First-principles data

La3Cd2 [I4/mmm] was studied in r²SCAN+SOC, where its volume equals 31 Å³/atom.